Simulation summary

orthorhombic NaAuGe in Imm2, r2SCAN-optimized geometry with lattice parameters a < b < c
functional: LAK + Boltzmann transport with a constant mean free path
remark: not checked against measurements
three-axis-averaged transverse orbital Δρ/ρ(0) at Bℓ = 100 T nm (ℓ the mean free path): 0.70 %
three-axis-averaged transverse orbital Δρ/ρ(0) at Bℓ = 1000 T nm (ℓ the mean free path): 27 %
three-axis-averaged longitudinal orbital magnetoresistance at Bλ = 100 T·nm: 0.46 %
three-axis-averaged longitudinal orbital magnetoresistance at Bλ = 1000 T·nm: 16 %

gaseous GeMe2(NMe2), name: (dimethylamido)dimethylgermanium
functional: ωB97X-D3(BJ)
center-to-ligand Ge-C separation: 1.968 angstrom
d(Ge–N): 1.850 angstrom
θ(C–Ge–C): 109 degrees
C-Ge-N bond angle: 106 degrees

fluorinated monoclinic HfO2(-111), with 18.3 F per nm², top Hf atom (originally bonded to already come out onto the surface, 6.3 Å from its site, and has 6 F) carrying 1 NH3, in a rebuilt form of the surface, 1.31 nm² cell
functional: r²SCAN+rVV10
remark: the surface has many rebuilt forms, and lower ones may exist; the surface is metastable, as it has a lower form
q_Bader(Hf): 2.84 e
total Bader charge of the ligands: 0.16 e
outward relaxation of the Hf atom: -0.58 angstrom
shortest Hf–surface bond length: 2.11 angstrom
number of unbroken bonds between the Hf atom and the surface: 4

single Ni atom on unsupported graphene with a six-carbon pore, one hexagon in size, whose 6 pore-edge atoms are substituted by O
functional: HSE06+rVV10 on r²SCAN+rVV10 geometries
remark: not checked against measurements; the saddle is unconfirmed; assumes that the spin changes freely
ΔE‡ for passage through the sheet, relative to the landing site: 0.66 eV
out-of-plane migration barrier through the layer, starting at the deepest site: 0.70 eV